Calculations on a vanadium interstitial defect in zinc blende SiGe (atomically ordered alloy, global-minimum geometry for each charge state q) with DD-r2SCAN (remark: not checked against measurements) yield a relaxation volume (charge state +2, electron reservoir at the VBM) of 10.6 Å^3, a relaxation volume for q = +2, EF at the CBM of 5.3 Å^3, a slope of defect formation energy vs. (001) biaxial tensile strain, charge state +2, Fermi level at VBM of -74 meV/% and a formation energy change per unit tensile strain under [110] uniaxial stress, q = +2, EF at the valence band maximum of -36 meV/%.

With LAK + Boltzmann transport with a constant mean free path, we obtain for the lutetium gold germanide LuAuGe [P63mc] (r2SCAN lattice parameters and atomic positions) (remark: the same calculation in r2SCAN missed its lab check; the mean Hall coefficient's sign depends on the scattering that is assumed) a low-field Hall coefficient R0 for H ∥ a at T = 295 K of -82.5 ×10⁻¹⁰ m³/C, an ordinary Hall coefficient R0 in the low-field limit (T = 295 K, H ∥ c, negative for electrons) of -1.27 ×10⁻¹⁰ m³/C and a direction-averaged ordinary low-field Hall coefficient RH at 295 K (negative for electrons) of -55.5 ×10⁻¹⁰ m³/C.

Calculations on the attack by the O atom of aqueous NH2OH on SiO2 (modeled by the Si(OSiH3)2(OH)-OSiH3 cluster) with rupture of the Si–O bond (extra explicit waters: 3, etchant: 1 M, mechanism: associative) with ωB97M-V/C-PCM//B3LYP-D4 (remark: this method missed its lab check) yield a Gibbs energy of activation at 25 °C taken as the largest increase from the reactants or any preceding minimum of 93.7 kJ/mol and a lg(k/s⁻¹) per bond from Eyring theory at 25 °C and c(etchant) = 1 mol/L of -3.6.

With HSE06-D3(BJ)//r2SCAN+rVV10, we obtain for the reaction O-H* + MoO2Cl2 → O-MoO2Cl* + HCl at a full inhibitor layer of hexanethiol (bound by HexSH + OH* → C6H13S* + H2O; 4.5 per nm²) on a-Al2O3 (7.2 OH/nm²) (cell footprint 1.11 nm²) (remark: not checked against measurements; one patch of a glass that a learned potential made; the slab has a lower form) an ETS relative to the separated reactants of 0.96 eV, an energy barrier with respect to the adsorbed state of 1.70 eV, a ΔE_rxn (separated reactants → adsorbed products) of 0.42 eV and a reaction energy from the separated reactants to the separated products of 0.19 eV.

With PBE0-D3(BJ)//ωB97X-D3(BJ), we obtain for the gas-phase dissociative ionization e⁻ + ZnH(hmds) → Zn(hmds) + H⁺ + 2 e⁻ (hmds: bis(trimethylsilyl)amido) (remark: not checked against measurements) a thermochemical threshold at 0 K of 16.99 eV.

With RPBE-D3//r2SCAN+rVV10, we obtain for a substrate-free MoS2 monolayer with sulfur vacancies on 1/16 of its top-face S sites and adsorbed Si2H6 (coverage 0.72 per nm², reacted: split into SiH2 (on Mo) and SiH4 (unbound), 1 Si-H and 1 Si-Si bonds opened and 1 Si-H bond formed) (remark: not checked against measurements; other products may be lower) an adsorption energy of the reacted state relative to the gas-phase molecule (negative if exothermic) of -1.09 eV.

Calculations on the L12 Al3Sc(111) / CsCl-type RhAl(110) junction (stacking from bottom to top, 5:12 coincidence cell, strain ≤ 1.5%, close-packed rows rotated by 19° from one crystal to the next) with LAK + Landauer transport (remark: the same calculation in r2SCAN missed its lab check on sharp joins of pure metals; an idealized interface) yield a Sharvin-corrected specific resistance of 3.76 fΩ m², an average interface reflection coefficient for electrons coming from the Al3Sc below of 68.6 %, a mean electron reflection probability, upper RhAl side of 58.5 % and a Landauer conductance per unit cross-sectional area of 0.1692 ×10¹⁵ S/m².

With r2SCAN+rVV10, we obtain for the reaction Sr* + F* + C2H6(g) → Sr(C2H5)* + HF(g) at a top Sr atom (originally bonded to 7 F) on (111) SrF2 (simulation cell with a 1.29 nm² cross-section parallel to the surface) (remark: not checked against measurements) a reaction energy for uptake of the ligand of 3.31 eV.

Calculations on gaseous SiH(OMe)2 (name: hydridodimethoxosilicon) with ωB97M-V//ωB97X-D3(BJ) yield a Si 3p contribution to the orbital occupied by the extra electron at the optimized anion geometry of 54 %, a Si 3s contribution to the orbital occupied by the extra electron at the optimized anion geometry of 22 %, an O 2p contribution to the orbital occupied by the extra electron at the optimized anion geometry of 9 %, a H 1s contribution to the orbital occupied by the extra electron at the optimized anion geometry of 9 % and an RMS radius of the excess-electron orbital in the relaxed anion of 1.8 Å.

With r2SCAN+rVV10, we obtain for TaCl5 adsorbed on bare Rh(111) (coverage 1.01 per nm², intact) a shortest bond from adsorbate Ta to surface Rh of 2.45 Å, a shortest bond from adsorbate Cl to surface Rh of 2.39 Å and a largest change in tantalum-chlorine bond length on adsorption of 0.336 Å.

Calculations on the band of the rock of CH3 bonded to C (mixed with the twist of CH2 bonded to C and Zn; the higher in wavenumber of 2 such; one mode per cell) at the reacting site after the step O-H* + ZnEt2 → O-ZnEt* + C2H6 on hydroxylated monoclinic HfO2(-111), with 2.3 terminal OH and 2.3 bridging OH per nm² (1.3 nm² cell) with rev-vdW-DF2 (remark: such values missed their lab check in r2SCAN+rVV10; the product may have lower forms) yield a ν̃_harm of 1211 1/cm.

Calculations on silicon atoms randomly occupying nickel lattice sites in nickel silicide Ni3Si [Pm-3m] (5.8 defects per 100 lattice sites, i.e. 8% of the Ni sublattice) with DFT (PBEsol) yield an rms displacement u_rms of atoms from their lattice sites of 0.12 Å and a largest principal strain against the perfect crystal at equal volume (in any cell, uncertain by up to 2 points) of 0.7 %.

Calculations on trimethylindium adsorbed on clean In0.5Ga0.5As(110) (undissociated, 0.69 molecules/nm²) with r2SCAN+rVV10 (remark: this method missed its lab check; partly dissociated, with a bond stretched by over 18%; the alloy is an ordered stand-in) yield an energy of adsorption, negative when adsorption is favorable of -1.54 eV.

Calculations on B4 Al0.67Sc0.33N with 2.08% cation deficiency and 2.08% nitrogen deficiency in the form of charge-compensating vacancies (cell and ions relaxed to zero stress, one Al31Sc16N47 SQS cell, single ferroelectric domain) with r2SCAN+rVV10 yield a piezoelectric coefficient d33 of 27.4 pm/V, a piezoelectric coefficient d31 of -9.4 pm/V, a piezoelectric coefficient d15 of -2.2 pm/V and a film piezoelectric modulus d33,f under substrate clamping, along c of 14.46 pm/V.

Calculations on the reaction O-H* + O-SiH2Cl* → (O)2SiH2* + HCl (later ligand exchange; following O-H* + SiH2Cl2 → O-SiH2Cl* + HCl; the grafted Si is bonded to one O of the surface) on amorphous InGaZnO4 with 6.9 OH per nm² (1.16 nm² cell) with r2SCAN+rVV10 (remark: this method missed its lab check on barriers; may be largely strain; one patch of a glass that a learned potential made) yield a ΔE‡ of 0.63 eV, an Ea,rev (from an intermediate) of 0.80 eV and an energetic span of the reaction path, desorption included (largest rise from any state to a later one) of 0.67 eV.

With ωB97M-V//ωB97X-D3(BJ), we obtain for the gas-phase dissociation Mo(CO)3(NH3) → Mo(CO)2(NH3) + CO (remark: not checked against measurements; far from the other functionals; a ground state's spin is unsure) a BDE(0 K) of 2.39 eV.

With r2SCAN + transition-state theory with a kT/h prefactor, we obtain for oxygen vacancy near the a-SiO2/a-InGaZnO4 interface (0.3 Å into the amorphous SiO2 from interface 1, total charge 0, reaction: the O vacancy + H2 → 2 H on its cations) (remark: one path at one site in one model; may include a change elsewhere in the stack; not checked against measurements) a lg(kf/s⁻¹), ZPE-corrected, at 125 °C of -2.7, a lg(kf/s⁻¹), ZPE-corrected, at 400 °C of 3.9, a log10(k_rev/s⁻¹) with zero-point energy correction at 125 °C of -13.9 and a log10(k_rev/s⁻¹) with zero-point energy correction at 400 °C of -2.7.

With transition-state theory on ωB97M-V//PBE0-D3(BJ), we obtain for the gas-phase reaction Zr(NHMe)(OMe)3 → ZrH(OMe)3 + HN=CH2 (remark: not checked against measurements; the saddle lies below the separated products) a log10(k∞/s⁻¹) at 200 °C of -6.7, a log10(k∞/s⁻¹) at 300 °C of -3.3 and a log10(k∞/s⁻¹) at 400 °C of -0.9.

Calculations on gaseous AlF3(py) (name: trifluoro(pyridine)aluminium) with ωB97M-V//ωB97X-D3(BJ) yield a contribution of carbon 2p atomic orbitals to the molecular orbital that loses an electron on vertical ionization of 97 % and a √⟨r²⟩ of the orbital emptied upon vertical ionization of 1.7 Å.

With r2SCAN + T-matrix and Boltzmann transport, we obtain for Au at a substitutional site (Au(C)) in C [Fd-3m] (1×10^20 uncharged defects per cm³, each with 3 unpaired electrons) (remark: this method missed its lab check; leaves out scattering by the defect's spin or reorientation) a mean phonon relaxation rate due to defect scattering at 4 THz of 260 ns⁻¹, a mean phonon relaxation rate due to defect scattering at 6 THz of 110 ns⁻¹, a mean phonon relaxation rate due to defect scattering at 8 THz of 44 ns⁻¹, a mean phonon relaxation rate due to defect scattering at 12 THz of 46 ns⁻¹, a mean phonon relaxation rate due to defect scattering at 16 THz of 97 ns⁻¹ and a mean phonon relaxation rate due to defect scattering at 24 THz of 110 ns⁻¹.

With harmonic transition-state theory on rev-vdW-DF2, we obtain for CH3CH* → CH3* + CH* on hex. MoSi2(10-11) (Si-term.) (remark: this method missed its lab check on barriers) a log10 k_fwd (s⁻¹) at 200 °C of -5.2, a log10 k_fwd (s⁻¹) at 300 °C of -2.0, a log10 k_fwd (s⁻¹) at 400 °C of 0.2 and a log₁₀(k_−1/s⁻¹), reverse step, per site with θ = 1 for each reacting adsorbate, T = 300 °C of -3.2.

With PW6B95-D3(BJ)//ωB97X-D3(BJ), we obtain for the gas-phase abstraction SiH(N(CH3)2)3 + H → Si(N(CH3)2)3 + H2 a ΔH_rxn at 298 K of -44.1 kJ/mol.

Calculations on the transition state of the gas-phase addition Ta((CH3)3CN)(N(CH3)2)3 + NH3 → Ta((CH3)3CNH)(N(CH3)2)3(NH2) (singlet-state reaction) with ωB97X-D3(BJ) yield an imaginary-mode wavenumber (magnitude) of 1589 1/cm, a tantalum–hydrogen interatomic distance for the additional bond joining the reactants of 2.16 Å, a Ta-H MBO (additional reactant–reactant bond) of 0.15 and a sum of Hirshfeld charges on the atoms of the first reactant of 0.08 e.

Calculations on a neutral Co atom interacting with a neutral Bi atom in vacuum (head-on impact, CM-frame energies, lowest electronic state obtained) with scalar-relativistic CCSD(T) (remark: not checked against measurements; lacks spin-orbit coupling, which matters here) yield a distance of closest approach at 30 eV of 1.426 Å and a distance of closest approach at 300 eV of 0.906 Å.